Computed values

formula & space group & system & functional & result & measured \\
\hline
B2 ZrRu & Pm-3m & - & PBEsol & density of states within about 0.2 eV of the Fermi level 0.298 states/eV per atom; mean Fermi velocity 6.331 10⁵ m/s; melting point 2337 K & melting point = 2130 °C \\
B2 HfPt & Pm-3m, no. 221 & - & PBE & density of states within about 0.2 eV of the Fermi level 0.793 states/eV per atom & - \\
cubic perovskite NbO3Sr & Pm-3m, no. 221 & -1.5% uniaxial strain along [110] & PBE & density of states within about 0.2 eV of the Fermi level 0.250 states/eV per atom; energy relative to the unstrained cell 1.687 meV/atom; uniaxial stress, positive in tension -2.675 GPa & - \\
AgInOTe & P3m1, no. 156 & - & PBE & density of states within about 0.2 eV of the Fermi level 0.429 states/eV per atom; mean Fermi velocity 4.629 10⁵ m/s & - \\
cubic CdO3Zr & - & - & PBEsol & density of states within about 0.2 eV of the Fermi level 0.235 states/eV per atom; shear modulus (Hill average) 61.80 GPa; Young's modulus (Hill average) 165.2 GPa; elastic constant C11 327.4 GPa; elastic constant C12 89.63 GPa; elastic constant C44 38.61 GPa & - \\
Hf2N5Ti2Zr & Imm2, no. 44 & +3% biaxial strain in the (001) plane & PW91 & density of states within about 0.2 eV of the Fermi level 0.387 states/eV per atom & - \\
FeGeMn & P63/mmc, no. 194 & +0.5% biaxial strain in the (0001) plane & LAK & density of states within about 0.2 eV of the Fermi level 0.945 states/eV per atom; spin polarisation near the Fermi level -67.41 %; largest spin moment on one atom 3.361 μB & - \\
PbS4SiZn & R3m, no. 160 & at 1.5 GPa & optB88-vdW & density of states within about 0.2 eV of the Fermi level 0.305 states/eV per atom & - \\